Crystal  Space group  Method  Largest lasting moment of a d shell in the paramagnet [μB]  Largest instantaneous moment of a d shell [μB]  Mass enhancement of the quasiparticles
Sc6MoAs2  P-62m, No. 189  PBEsol+DMFT  0.044  1.770  1.004